First-principles data

TASK on r²SCAN+rVV10 geometries predicts that R3m γ-InSe with 6.25% N_Se (N concentration 1.1×10²¹ cm⁻³) (bulk layered crystal, periodic array of neutral dopants, site beside 3 In (in its layer's upper half, along z), at the undoped r2SCAN+rVV10 lattice, site symmetry 3m, no spin-orbit coupling) (remark: not checked against measurements; another form is close in energy, and other methods may prefer it; its carriers are neither clearly free nor bound) has a CBM shift upon doping, with host-core alignment of -0.199 eV, a spectral weight P_Km(k) of the conduction band edge state of 83 %, a nitrogen character of the conduction band edge of 4.8 % and a minority-spin CBM minus majority-spin CBM of 0.040 eV.
LAK on r²SCAN geometries predicts that InGaZnO4 (R3m) with Mn on 11.1% of the Zn sites (1.4×10²¹ cm⁻³) (crystal with Ga and Zn in separate layers, periodic array of neutral dopants, at the undoped r2SCAN lattice, no spin-orbit coupling) (remark: not checked against measurements) has a CBM shift upon doping, with host-core alignment of 0.039 eV, a spectral weight P_Km(k) of the conduction band edge state of 96 %, a manganese character of the conduction band edge of 2.5 % and a minority-spin CBM minus majority-spin CBM of 0.020 eV.
DFT-r2SCAN gives Fd-3m diamond doped to a level of 1.4×10²¹/cm³ by replacing 0.781% of its C with Al (periodic array of neutral dopants, at the undoped r2SCAN lattice, no spin-orbit coupling) (remark: not checked against measurements; its carriers are neither clearly free nor bound) a CBM shift upon doping, with host-core alignment of 0.041 eV, a spectral weight P_Km(k) of the conduction band edge state of 97 %, an aluminum character of the conduction band edge of 1.3 % and a minority-spin CBM minus majority-spin CBM of 0.009 eV.
TASK on r²SCAN geometries gives 4H-SiC (space group P6₃mc) in which Tl replaces 2.78% of the Si atoms (1.3×10²¹ cm⁻³) (periodic array of neutral dopants, site beside 4 C (hexagonal), at the undoped r2SCAN lattice, site symmetry 3m, no spin-orbit coupling) (remark: not checked against measurements; another form is close in energy, and other methods may prefer it; its carriers are neither clearly free nor bound) a CBM shift upon doping, with host-core alignment of 0.117 eV, a spectral weight P_Km(k) of the conduction band edge state of 95 %, a thallium character of the conduction band edge of 1.4 % and a minority-spin CBM minus majority-spin CBM of 0.012 eV.